Relaxed structures from a DFT study of interstitial H at the Ga core of the 30° Shockley partial in GaSb (F-43m)

They can include metastable forms and reference structures, such as a clean host or a free molecule. Learned potentials proposed many of the starting structures, and made any amorphous part.

The defect in the perfect supercell (Ga288HSb288), relaxed in r2SCAN:
577
Lattice="22.5373 -21.2484 0 22.5373 21.2484 0 0 0 17.3492" pbc="T T T"
Ga 30.041 -10.626 -0.002
Sb 30.009 -7.973 0.021
Ga 27.549 -3.549 -0.001
Sb 35.047 -0.849 0.018
Sb 12.52 9.741 -0.001
Sb 15.1 13.223 0.066
Sb 33.815 -7.967 2.15
Sb 36.31 -4.44 2.147
Ga 21.283 -17.712 2.162
Sb 21.283 -15.056 2.163
Sb 28.797 -15.054 2.163
Ga 16.276 -14.168 2.163
Ga 23.786 -14.171 2.164
Sb 16.276 -11.511 2.163
Sb 23.786 -11.515 2.164
Sb 31.301 -11.512 2.164
Ga 11.267 -10.627 2.163
Ga 18.779 -10.627 2.163
Ga 26.29 -10.63 2.166
Ga 33.803 -10.618 2.172
Sb 11.268 -7.97 2.162
Sb 18.779 -7.971 2.163
Sb 26.273 -7.973 2.175
Ga 13.771 -7.085 2.163
Ga 21.283 -7.087 2.165
Ga 28.77 -7.089 2.183
Ga 36.342 -7.11 2.191
Sb 6.259 -4.429 2.161
Sb 13.772 -4.428 2.162
Sb 21.286 -4.43 2.165
Sb 28.8 -4.431 2.168
Ga 31.311 -3.552 2.153
Ga 8.762 -3.544 2.162
Ga 16.276 -3.544 2.164
Ga 23.791 -3.546 2.167
Ga 38.804 -3.549 2.167
Sb 1.251 -0.89 2.162
Sb 8.764 -0.887 2.162
Sb 16.277 -0.887 2.164
Sb 23.791 -0.889 2.166
Sb 31.304 -0.89 2.167
Sb 38.813 -0.89 2.16
Ga 3.754 -0.004 2.162
Ga 11.267 -0.002 2.163
Ga 18.781 -0.003 2.165
Ga 26.296 -0.006 2.166
Ga 33.798 0.022 2.18
Ga 41.316 -0.007 2.161
Sb 3.755 2.652 2.162
Sb 11.268 2.654 2.164
Sb 18.781 2.653 2.164
Sb 26.295 2.652 2.165
Sb 33.8 2.673 2.173
Sb 41.317 2.651 2.162
Ga 6.259 3.538 2.163
Ga 13.772 3.541 2.165
Ga 21.285 3.538 2.166
Ga 28.799 3.537 2.165
Ga 36.31 3.539 2.163
Sb 13.773 6.196 2.164
Sb 21.285 6.194 2.164
Sb 28.797 6.194 2.164
Sb 36.31 6.197 2.163
Ga 8.764 7.082 2.164
Ga 16.28 7.074 2.174
Ga 23.788 7.08 2.165
Ga 31.3 7.081 2.164
Sb 16.28 9.725 2.171
Sb 23.789 9.736 2.162
Sb 31.301 9.738 2.162
Ga 18.781 10.62 2.164
Ga 26.291 10.621 2.163
Sb 18.79 13.277 2.168
Sb 26.293 13.277 2.16
Ga 21.29 14.159 2.17
Ga 28.795 14.163 2.162
Sb 21.284 16.817 2.16
Ga 23.786 17.702 2.162
Sb 22.536 -18.597 4.331
Ga 25.039 -17.711 4.332
Sb 17.527 -15.055 4.331
Sb 25.041 -15.055 4.332
Ga 20.03 -14.171 4.332
Ga 27.544 -14.168 4.333
Sb 12.52 -11.51 4.331
Sb 20.03 -11.514 4.332
Sb 27.545 -11.512 4.334
Ga 15.023 -10.626 4.332
Ga 22.534 -10.629 4.333
Ga 30.05 -10.626 4.334
Sb 15.023 -7.97 4.331
Sb 22.528 -7.972 4.337
Sb 30.051 -7.969 4.336
Ga 10.015 -7.085 4.331
Ga 17.527 -7.085 4.332
Ga 25.029 -7.087 4.343
Ga 32.564 -7.095 4.321
Sb 10.016 -4.428 4.33
Sb 17.529 -4.429 4.332
Sb 25.042 -4.43 4.335
Sb 32.56 -4.434 4.327
Sb 40.066 -4.434 4.331
Ga 35.069 -3.553 4.318
Ga 5.006 -3.544 4.331
Ga 12.52 -3.543 4.332
Ga 20.033 -3.545 4.334
Ga 27.548 -3.546 4.336
Sb 5.008 -0.887 4.331
Sb 12.521 -0.887 4.332
Sb 20.034 -0.888 4.333
Sb 27.546 -0.889 4.336
Sb 35.057 -0.891 4.334
Sb 42.569 -0.891 4.33
Ga 7.511 -0.002 4.332
Ga 15.025 -0.001 4.333
Ga 22.538 -0.004 4.334
Ga 30.051 -0.006 4.335
Ga 37.56 -0.007 4.331
Sb 7.513 2.655 4.332
Sb 15.025 2.654 4.333
Sb 22.538 2.652 4.334
Sb 30.05 2.653 4.334
Sb 37.561 2.651 4.332
Ga 10.016 3.542 4.333
Ga 17.531 3.534 4.337
Ga 25.042 3.537 4.334
Ga 32.55 3.549 4.341
Ga 40.064 3.536 4.331
Sb 10.018 6.198 4.333
Sb 17.532 6.188 4.339
Sb 25.041 6.194 4.333
Sb 32.551 6.203 4.336
Ga 12.523 7.082 4.334
Ga 20.034 7.079 4.335
Ga 27.545 7.079 4.333
Ga 35.057 7.081 4.332
Sb 12.524 9.737 4.335
Sb 20.034 9.735 4.333
Sb 27.546 9.736 4.331
Ga 15.029 10.623 4.34
Ga 22.537 10.619 4.333
Ga 30.048 10.623 4.331
Sb 22.544 13.276 4.335
Sb 30.049 13.279 4.33
Ga 17.527 14.155 4.338
Ga 25.045 14.162 4.333
Sb 25.041 16.819 4.33
Ga 20.031 17.699 4.331
Ga 22.534 21.242 4.331
Sb 15.025 13.277 4.383
Ga 21.283 -17.712 6.5
Sb 21.284 -15.055 6.5
Sb 28.799 -15.052 6.501
Ga 16.275 -14.17 6.5
Ga 23.788 -14.17 6.501
Sb 16.275 -11.513 6.5
Sb 23.788 -11.513 6.501
Sb 31.305 -11.509 6.503
Ga 11.267 -10.626 6.5
Ga 18.778 -10.628 6.501
Ga 26.293 -10.627 6.503
Sb 11.268 -7.969 6.499
Sb 18.775 -7.971 6.502
Sb 26.294 -7.971 6.504
Sb 33.809 -7.969 6.5
Ga 13.771 -7.084 6.5
Ga 21.277 -7.087 6.504
Ga 28.802 -7.088 6.508
Ga 36.317 -7.092 6.545
Sb 6.261 -4.428 6.498
Sb 13.772 -4.428 6.5
Sb 21.285 -4.43 6.502
Sb 28.802 -4.431 6.503
Sb 36.309 -4.433 6.498
Ga 31.31 -3.552 6.499
Ga 38.814 -3.554 6.504
Ga 8.764 -3.543 6.499
Ga 16.276 -3.544 6.501
Ga 23.79 -3.545 6.504
Sb 1.251 -0.889 6.499
Sb 8.765 -0.886 6.5
Sb 16.277 -0.888 6.501
Sb 23.789 -0.888 6.503
Sb 31.304 -0.892 6.502
Sb 38.812 -0.894 6.499
Ga 3.754 -0.003 6.5
Ga 11.268 0 6.501
Ga 18.782 -0.005 6.504
Ga 26.293 -0.004 6.505
Ga 33.809 -0.009 6.506
Ga 41.315 -0.008 6.5
Sb 3.756 2.654 6.5
Sb 11.269 2.656 6.501
Sb 18.783 2.651 6.505
Sb 26.293 2.653 6.503
Sb 33.805 2.651 6.502
Sb 41.317 2.65 6.499
Ga 6.26 3.54 6.501
Ga 13.773 3.541 6.503
Ga 21.286 3.537 6.503
Ga 28.797 3.537 6.503
Ga 36.309 3.536 6.501
Sb 13.774 6.196 6.504
Sb 21.287 6.193 6.503
Sb 28.797 6.195 6.501
Sb 36.309 6.194 6.5
Ga 8.766 7.084 6.503
Ga 16.28 7.078 6.507
Ga 23.79 7.079 6.503
Ga 31.298 7.086 6.503
Sb 16.279 9.732 6.505
Sb 23.791 9.735 6.501
Sb 31.3 9.742 6.501
Ga 11.275 10.623 6.507
Ga 18.781 10.62 6.504
Ga 26.293 10.621 6.5
Sb 18.787 13.277 6.502
Sb 26.296 13.277 6.501
Ga 21.288 14.159 6.503
Ga 28.798 14.164 6.5
Sb 21.285 16.817 6.5
Ga 23.787 17.702 6.5
Sb 22.536 -18.597 8.668
Ga 25.039 -17.71 8.669
Sb 17.527 -15.056 8.668
Sb 25.041 -15.054 8.669
Ga 20.031 -14.17 8.669
Ga 27.545 -14.168 8.67
Sb 12.519 -11.512 8.668
Sb 20.031 -11.513 8.669
Sb 27.547 -11.511 8.671
Ga 15.023 -10.627 8.669
Ga 22.535 -10.628 8.67
Ga 30.052 -10.626 8.673
Sb 15.022 -7.97 8.669
Sb 22.534 -7.971 8.669
Sb 30.055 -7.97 8.677
Ga 10.016 -7.084 8.669
Ga 17.524 -7.086 8.671
Ga 25.038 -7.087 8.67
Ga 32.565 -7.093 8.676
Sb 10.016 -4.428 8.668
Sb 17.528 -4.429 8.67
Sb 25.043 -4.43 8.671
Sb 32.559 -4.433 8.67
Sb 40.064 -4.436 8.674
Ga 35.067 -3.555 8.674
Ga 5.008 -3.544 8.668
Ga 12.52 -3.542 8.669
Ga 20.033 -3.546 8.671
Ga 27.549 -3.547 8.672
Sb 5.008 -0.887 8.668
Sb 12.521 -0.886 8.669
Sb 20.034 -0.89 8.672
Sb 27.546 -0.889 8.672
Sb 35.058 -0.894 8.675
Sb 42.569 -0.892 8.668
Ga 7.511 -0.001 8.669
Ga 15.025 -0.003 8.67
Ga 22.538 -0.004 8.673
Ga 30.052 -0.007 8.671
Ga 37.561 -0.009 8.67
Sb 37.561 2.65 8.668
Sb 7.513 2.655 8.669
Sb 15.026 2.653 8.67
Sb 22.538 2.653 8.672
Sb 30.05 2.652 8.67
Ga 10.017 3.542 8.67
Ga 17.53 3.539 8.673
Ga 25.041 3.538 8.673
Ga 32.553 3.54 8.668
Ga 40.064 3.535 8.669
Sb 10.018 6.198 8.671
Sb 17.53 6.195 8.676
Sb 25.042 6.194 8.671
Sb 32.552 6.197 8.668
Ga 12.523 7.086 8.673
Ga 20.033 7.079 8.672
Ga 27.545 7.08 8.67
Ga 35.056 7.08 8.669
Sb 12.524 9.741 8.678
Sb 20.035 9.734 8.671
Sb 27.545 9.737 8.669
Ga 15.033 10.623 8.677
Ga 22.537 10.62 8.67
Ga 30.047 10.624 8.67
Sb 15.027 13.277 8.707
Sb 22.538 13.276 8.673
Sb 30.05 13.28 8.669
Ga 17.53 14.152 8.674
Ga 25.04 14.161 8.67
Sb 25.043 16.818 8.667
Ga 20.028 17.697 8.669
Ga 22.534 21.242 8.668
Ga 21.282 -17.713 10.837
Sb 21.284 -15.056 10.837
Sb 28.798 -15.052 10.838
Ga 16.275 -14.169 10.837
Ga 23.787 -14.17 10.838
Sb 16.275 -11.512 10.837
Sb 23.788 -11.513 10.838
Sb 31.306 -11.51 10.841
Ga 11.267 -10.627 10.837
Ga 18.779 -10.628 10.838
Ga 26.292 -10.629 10.839
Sb 11.267 -7.97 10.837
Sb 18.779 -7.971 10.837
Sb 26.286 -7.972 10.838
Sb 33.842 -7.964 10.829
Ga 13.77 -7.085 10.838
Ga 21.282 -7.087 10.839
Ga 28.789 -7.089 10.84
Sb 36.315 -4.467 10.828
Sb 6.26 -4.428 10.837
Sb 13.772 -4.428 10.837
Sb 21.285 -4.43 10.839
Sb 28.8 -4.431 10.84
Ga 31.308 -3.55 10.842
Ga 38.807 -3.554 10.849
Ga 8.763 -3.543 10.837
Ga 16.276 -3.544 10.839
Ga 23.79 -3.546 10.841
Sb 1.251 -0.89 10.836
Sb 8.764 -0.886 10.837
Sb 16.277 -0.887 10.839
Sb 23.79 -0.889 10.841
Sb 31.303 -0.891 10.839
Sb 38.813 -0.895 10.837
Ga 3.753 -0.003 10.837
Ga 11.268 0 10.838
Ga 18.782 -0.004 10.841
Ga 26.295 -0.005 10.842
Ga 33.805 0.003 10.839
Ga 41.315 -0.009 10.838
Sb 41.317 2.65 10.836
Sb 3.756 2.653 10.837
Sb 11.269 2.656 10.839
Sb 18.782 2.651 10.84
Sb 26.294 2.652 10.84
Sb 33.804 2.659 10.836
Ga 6.259 3.54 10.838
Ga 13.774 3.54 10.838
Ga 21.285 3.539 10.842
Ga 28.798 3.537 10.839
Ga 36.31 3.537 10.838
Sb 13.776 6.194 10.838
Sb 21.285 6.195 10.841
Sb 28.797 6.194 10.838
Sb 36.309 6.194 10.837
Ga 8.765 7.083 10.841
Ga 16.276 7.09 10.844
Ga 23.788 7.079 10.84
Ga 31.3 7.081 10.838
Sb 23.789 9.736 10.839
Sb 31.3 9.738 10.837
Ga 18.776 10.623 10.835
Ga 26.291 10.621 10.838
Sb 18.772 13.277 10.848
Sb 26.295 13.277 10.836
Ga 21.273 14.157 10.841
Ga 28.797 14.164 10.837
Sb 21.288 16.815 10.835
Ga 23.788 17.701 10.835
Ga 36.387 -7.142 10.944
Sb 16.274 9.744 10.85
Ga 11.272 10.629 10.852
Sb 22.535 -18.598 13.005
Ga 25.038 -17.712 13.006
Sb 17.528 -15.054 13.005
Sb 25.04 -15.055 13.006
Ga 20.031 -14.17 13.006
Ga 27.543 -14.169 13.007
Sb 12.52 -11.511 13.005
Sb 20.031 -11.513 13.006
Sb 27.544 -11.513 13.008
Ga 15.023 -10.627 13.006
Ga 22.535 -10.629 13.007
Ga 30.05 -10.628 13.009
Sb 15.024 -7.97 13.006
Sb 22.533 -7.972 13.007
Sb 30.04 -7.97 13.005
Ga 10.014 -7.085 13.006
Ga 17.527 -7.086 13.007
Ga 25.036 -7.088 13.008
Ga 32.545 -7.09 12.969
Sb 40.074 -4.467 12.995
Sb 10.016 -4.428 13.005
Sb 17.529 -4.429 13.007
Sb 25.042 -4.431 13.008
Sb 32.556 -4.431 13.012
Ga 5.005 -3.544 13.005
Ga 12.519 -3.543 13.006
Ga 20.033 -3.545 13.009
Ga 27.548 -3.548 13.01
Ga 35.059 -3.538 12.97
Sb 5.007 -0.888 13.005
Sb 12.52 -0.886 13.006
Sb 20.034 -0.888 13.009
Sb 27.548 -0.89 13.01
Sb 35.054 -0.881 13.003
Sb 42.567 -0.895 13.006
Ga 7.51 -0.002 13.006
Ga 15.024 -0.001 13.008
Ga 22.538 -0.004 13.01
Ga 30.053 -0.005 13.009
Ga 37.562 -0.007 13.006
Sb 7.513 2.655 13.006
Sb 15.025 2.655 13.008
Sb 22.538 2.653 13.01
Sb 30.05 2.653 13.007
Sb 37.561 2.651 13.006
Ga 10.016 3.544 13.007
Ga 17.53 3.538 13.008
Ga 25.042 3.537 13.01
Ga 32.552 3.542 13.006
Ga 40.064 3.537 13.005
Sb 10.02 6.2 13.009
Sb 17.53 6.192 13.007
Sb 25.041 6.194 13.008
Sb 32.552 6.198 13.005
Ga 12.526 7.089 13.005
Ga 20.031 7.084 13.009
Ga 27.544 7.079 13.008
Ga 35.057 7.08 13.006
Sb 12.556 9.74 12.998
Sb 20.027 9.739 13.008
Sb 27.544 9.736 13.006
Ga 22.531 10.62 13.007
Ga 30.047 10.622 13.006
Ga 15.037 10.739 12.991
Sb 22.539 13.276 13.004
Sb 30.049 13.279 13.006
Ga 17.415 14.106 12.988
Ga 25.04 14.161 13.005
Sb 25.04 16.818 13.005
Ga 20.025 17.692 13.001
Ga 22.531 21.241 13.005
Sb 14.899 13.363 13.243
Sb 33.709 -8.025 15.145
Sb 36.327 -4.328 15.146
Sb 16.269 9.737 15.143
Sb 18.775 13.282 15.14
Ga 21.285 -17.709 15.174
Sb 21.285 -15.053 15.174
Sb 28.792 -15.059 15.176
Ga 16.275 -14.169 15.174
Ga 23.788 -14.169 15.175
Sb 16.275 -11.512 15.174
Sb 23.787 -11.513 15.175
Sb 31.295 -11.521 15.179
Ga 11.267 -10.627 15.174
Ga 18.779 -10.628 15.175
Ga 26.291 -10.628 15.177
Sb 11.268 -7.97 15.174
Sb 18.779 -7.971 15.175
Sb 26.288 -7.972 15.175
Ga 13.771 -7.085 15.175
Ga 21.282 -7.087 15.177
Ga 28.793 -7.092 15.184
Sb 6.259 -4.429 15.173
Sb 13.772 -4.428 15.174
Sb 21.286 -4.43 15.176
Sb 28.799 -4.433 15.177
Ga 8.762 -3.543 15.174
Ga 16.276 -3.544 15.176
Ga 23.79 -3.546 15.178
Ga 31.305 -3.548 15.187
Ga 38.846 -3.541 15.156
Sb 1.249 -0.891 15.173
Sb 8.763 -0.887 15.174
Sb 16.277 -0.887 15.176
Sb 23.791 -0.889 15.178
Sb 31.305 -0.889 15.176
Sb 38.819 -0.884 15.175
Ga 3.751 -0.006 15.174
Ga 11.267 -0.001 15.175
Ga 18.781 -0.003 15.178
Ga 26.296 -0.006 15.179
Ga 33.809 0 15.181
Ga 41.318 0.001 15.174
Sb 3.753 2.65 15.174
Sb 11.268 2.655 15.175
Sb 18.781 2.654 15.178
Sb 26.294 2.652 15.178
Sb 33.804 2.658 15.173
Sb 41.32 2.657 15.174
Ga 6.256 3.535 15.175
Ga 13.772 3.543 15.177
Ga 21.285 3.539 15.178
Ga 28.798 3.537 15.177
Ga 36.309 3.538 15.175
Sb 13.774 6.198 15.175
Sb 21.284 6.195 15.177
Sb 28.797 6.194 15.176
Sb 36.309 6.195 15.174
Ga 8.757 7.075 15.177
Ga 16.278 7.086 15.172
Ga 23.787 7.08 15.178
Ga 31.3 7.082 15.175
Sb 23.787 9.736 15.175
Sb 31.3 9.738 15.174
Ga 11.271 10.583 15.159
Ga 18.77 10.627 15.18
Ga 26.29 10.62 15.175
Sb 26.292 13.277 15.174
Ga 21.276 14.156 15.168
Ga 28.794 14.163 15.175
Sb 21.282 16.814 15.171
Ga 23.782 17.7 15.173
Ga 35.836 -6.758 15.998
Sb 22.535 -18.598 17.342
Ga 25.038 -17.713 17.343
Sb 17.529 -15.051 17.343
Sb 25.037 -15.057 17.344
Ga 20.032 -14.168 17.343
Ga 27.54 -14.173 17.345
Sb 12.52 -11.511 17.343
Sb 20.032 -11.512 17.344
Sb 27.54 -11.518 17.345
Ga 15.023 -10.627 17.343
Ga 22.535 -10.628 17.345
Sb 15.023 -7.97 17.343
Sb 22.534 -7.971 17.345
Ga 10.015 -7.085 17.343
Ga 17.527 -7.086 17.344
Ga 25.038 -7.088 17.346
Ga 32.52 -7.109 17.33
H 35.077 -6.22 17.316
Sb 10.016 -4.428 17.342
Sb 17.529 -4.429 17.344
Sb 25.043 -4.431 17.346
Sb 32.568 -4.438 17.338
Sb 40.061 -4.433 17.344
Ga 5.005 -3.545 17.342
Ga 12.519 -3.543 17.344
Ga 20.034 -3.545 17.346
Ga 35.067 -3.505 17.329
Sb 5.006 -0.889 17.342
Sb 12.52 -0.886 17.343
Sb 20.034 -0.889 17.346
Sb 27.549 -0.891 17.347
Sb 42.569 -0.892 17.341
Ga 7.51 -0.003 17.343
Ga 15.024 -0.001 17.345
Ga 22.538 -0.004 17.347
Ga 30.054 -0.006 17.347
Ga 37.558 0.001 17.344
Sb 7.512 2.654 17.343
Sb 15.025 2.655 17.345
Sb 22.538 2.653 17.346
Sb 30.05 2.652 17.345
Sb 37.565 2.658 17.343
Ga 10.015 3.541 17.345
Ga 17.528 3.542 17.346
Ga 25.042 3.537 17.347
Ga 32.553 3.54 17.344
Ga 40.067 3.541 17.343
Sb 10.017 6.196 17.345
Sb 17.526 6.198 17.344
Sb 25.041 6.194 17.345
Sb 32.552 6.197 17.343
Ga 12.521 7.087 17.344
Ga 20.03 7.082 17.346
Ga 27.544 7.079 17.345
Ga 35.057 7.08 17.343
Sb 20.031 9.737 17.342
Sb 27.544 9.736 17.343
Ga 15.041 10.583 17.336
Ga 22.533 10.621 17.344
Ga 30.047 10.622 17.343
Sb 22.532 13.278 17.341
Sb 30.049 13.279 17.342
Ga 17.567 14.156 17.332
Ga 25.035 14.161 17.342
Sb 25.039 16.818 17.341
Ga 20.025 17.697 17.34
Ga 22.533 21.241 17.342
